Simulation summary

## tetragonal V4Mn5Si (P4/mmm)
DFT (r2SCAN) results
optical dielectric constant (real part, 633 nm): 5.3
ε″(633 nm): 21

## La5Au2Si2 (Cmce)
DFT (r2SCAN) results
optical dielectric constant (real part, 633 nm): -3.8
ε″(633 nm): 14

## Zr5GaSn3 (P63/mcm)
DFT (r2SCAN) results
optical dielectric constant (real part, 633 nm): 6.0
ε″(633 nm): 19

## monoclinic NbV2Ga2 (C2/m)
DFT (r2SCAN) results
optical dielectric constant (real part, 633 nm): 3.8
ε″(633 nm): 23